DFT results

r²SCAN predicts that SrMn<sub>2</sub>As<sub>2</sub> [I4/mmm, tetragonal] has a mass per unit volume of 5.29 g cm⁻³ and an E<sub>coh</sub> per atom of 3.72 eV/atom.
r2SCAN+U predicts that CrVCl<sub>2</sub>F<sub>4</sub> [C2/c, monoclinic] has a mass per unit volume of 2.68 g cm⁻³ and an energy relative to competing phases of 32 meV per atom.
r2SCAN+rVV10 gives Mn<sub>3</sub>Se<sub>2</sub>Br<sub>2</sub> [Imma, orthorhombic] a maximum on-site magnetic moment of 4.39 μB, a spontaneous magnetization of 0.34 T and a ferromagnetic stabilization energy relative to the lowest competing magnetic order of -87.2 meV per magnetic atom.
r2SCAN+U+rVV10 gives TlMoCl<sub>6</sub> [R-3, rhombohedral] a mass per unit volume of 4.44 g cm⁻³.
r2SCAN+D4 predicts that Ti<sub>5</sub>Te<sub>6</sub> [C2/m, monoclinic] has a maximum on-site magnetic moment of 1.33 μB, a spontaneous magnetization of 0.08 T, a spin polarization ratio at the Fermi energy (absolute value) of 39 % and a ferromagnetic stabilization energy relative to the lowest competing magnetic order of -48 meV per magnetic atom.
LAK gives LiMgP [P63mc] a net magnetization of 0.00 μB/atom.
HSE06+D3 gives SrBrCl [P3m1, trigonal] a net magnetization of 0.00 μB/atom.
r²SCAN gives PaNiGe [F-43m] a mass per unit volume of 10.33 g cm⁻³, an E<sub>coh</sub> per atom of 5.54 eV/atom and a DOS(E<sub>F</sub>) of 0.845 per eV per atom.